- NbO₂ (P2₁/c), (001)-oriented surface: r²SCAN surface energy σ 1.22 J m-2
- Cu₂Mg₂Hg₃CdGa₂Te₁₀ (C2), (100)-oriented surface: r2SCAN+rVV10 surface energy σ 0.79 J m-2
- Al₂CO (I-42d), (211)-oriented surface: r2SCAN+rVV10 surface energy σ 2.34 J m-2
- SrZn₂Sb₂ (P-3m1), (0001)-oriented surface: r2SCAN+rVV10 surface energy σ 0.46 J m-2
- KNbO₂F₂ (Pbcm), (110)-oriented surface: r²SCAN surface energy σ 0.43 J m-2
- Li2Rh3Si5 (Ibam), (130) surface: r²SCAN surface energy σ 1.34 J m-2
- ZnHf₂Zr₃Ta₂O₁₆ (P-1), (1-10)-oriented surface: r²SCAN surface energy σ 1.36 J m-2
- LiYAlB6 (Pmma), (013) surface: r²SCAN surface energy σ 1.92 J m-2
- CdAlGe₃Si₃AsS (R3m), (11-26)-oriented surface: r²SCAN (remark: may be polar) surface energy σ 1.09 J m-2
- Be₈Si₃ (Ibam), (011)-oriented surface: r²SCAN (remark: perhaps lowered by a distortion) surface energy σ 0.37 J m-2
- rock-salt VH (Fm-3m), (311)-oriented surface: r²SCAN surface energy σ 1.78 J m-2
- BaBeSi (P6₃/mmc), (10-13)-oriented surface: r²SCAN surface energy σ 0.78 J m-2